Calculated properties

We ran LAK on r²SCAN geometries on an In atom (bonded to 4 O; 3.07 Å from the defect) at interstitial H (charge -1; as H on metal; nearest metals Zn at 1.7 Å, In at 1.9 Å, Ga at 2.9 Å, In at 3.1 Å and Ga at 3.5 Å) in a-InGaZnO4 (cooling rate 270 K/ps) (remark: such values missed their lab check, which had only other elements; a learned potential made the glass; usually not the lowest form at this charge; includes a lasting rearrangement of the glass; the sign means little, as η is near 1) and found that its nuclear quadrupole interaction constant C_Q(¹¹⁵In) is -224 MHz.